{"compound": "wurtzite gallium mononitride", "space_group": "P63mc", "system": "sodium replacing gallium, in its lowest form at each charge", "method": "HSE06", "remark": "not checked against measurements", "relaxation volume (charge -2, Fermi level at the valence band top) [Å³]": 8.5, "relaxation volume (charge -2, Fermi level at the conduction band bottom) [Å³]": -3.7, "slope of the formation energy with tensile biaxial strain in the (001) plane (charge -2, Fermi level at the valence band top) [meV/%]": -139, "slope of the formation energy with tensile strain under uniaxial stress along [100] (charge -2, Fermi level at the valence band top) [meV/%]": -47}
{"compound": "VSi2", "space_group": "P6222", "system": "V on Si's site", "method": "r2SCAN", "relaxation volume (243-site supercell) [Å³]": 2.7, "distance from the defect atom to the nearest V atom [Å]": 2.50, "displacement of the V defect atom from the center of its site [Å]": 0.16, "Bader charge of the V defect atom [e]": 0.69}
{"compound": "zinc-blende ZnS", "system": "sulfur divacancy, in its lowest form at each charge", "method": "DD-r2SCAN", "remark": "not checked against measurements", "relaxation volume (charge +2, Fermi level at the valence band top) [Å³]": 4.2, "relaxation volume (charge +2, Fermi level at the conduction band bottom) [Å³]": 24.0, "slope of the formation energy with tensile biaxial strain in the (001) plane (charge +2, Fermi level at the valence band top, minimum over orientations) [meV/%]": -57, "slope of the formation energy with tensile biaxial strain in the (001) plane (charge +2, Fermi level at the valence band top, maximum over orientations) [meV/%]": 11, "slope of the formation energy with tensile strain under uniaxial stress along [110] (charge +2, Fermi level at the valence band top, minimum over orientations) [meV/%]": -29, "slope of the formation energy with tensile strain under uniaxial stress along [110] (charge +2, Fermi level at the valence band top, maximum over orientations) [meV/%]": 39}
{"compound": "hafnium(IV) oxide (HfO2)", "space_group": "Pca21", "system": "indium replacing hafnium, in its lowest form at each charge", "method": "DD-r2SCAN", "remark": "not checked against measurements", "relaxation volume (charge -1, Fermi level at the valence band top) [Å³]": 3.6, "relaxation volume (charge -1, Fermi level at the conduction band bottom) [Å³]": 1.7, "slope of the formation energy with tensile biaxial strain in the (001) plane (charge -1, Fermi level at the valence band top) [meV/%]": -59, "slope of the formation energy with tensile strain under uniaxial stress along [100] (charge -1, Fermi level at the valence band top) [meV/%]": 0}
{"compound": "dipalladium silicide (Pd2Si)", "space_group": "P-62m", "system": "bound H–vacancy pair, with the vacancy on the Si site,, the lowest of the inequivalent Si sites, H next to 3 Pd", "method": "r2SCAN", "remark": "rough, from a coarse k-mesh", "relaxation volume [Å³]": -0.9}
{"compound": "dinickel silicide (Ni2Si)", "space_group": "Pnma", "system": "C_i diffusion, at the highest saddle for diffusion along [010], C next to 3 Si and 4 Ni", "method": "r2SCAN", "remark": "rough, from a coarse k-mesh", "relaxation volume [Å³]": 7.8}
{"compound": "indium gallium zinc oxide (InGaZnO4)", "space_group": "P2/m", "system": "hydrogen interstitial, with its cations ordered, in the lowest form on its migration path", "method": "HSE06", "remark": "a rival form or path lies close; not checked against measurements", "relaxation volume (charge +1, Fermi level at the valence band top) [Å³]": 6.1, "relaxation volume (charge +1, Fermi level at the conduction band bottom) [Å³]": 9.8}
{"compound": "anatase TiO2", "space_group": "I41/amd", "system": "vacancy of Ti next to interstitial H, in its lowest form at each charge", "method": "r2SCAN", "remark": "not checked against measurements", "relaxation volume (charge -3, Fermi level at the valence band top) [Å³]": 2.1, "relaxation volume (charge -3, Fermi level at the conduction band bottom) [Å³]": 3.7, "slope of the formation energy with tensile biaxial strain in the (001) plane (charge -3, Fermi level at the valence band top) [meV/%]": -249, "slope of the formation energy with tensile strain under uniaxial stress along [100] (charge -3, Fermi level at the valence band top, minimum over orientations) [meV/%]": -105, "slope of the formation energy with tensile strain under uniaxial stress along [100] (charge -3, Fermi level at the valence band top, maximum over orientations) [meV/%]": -97}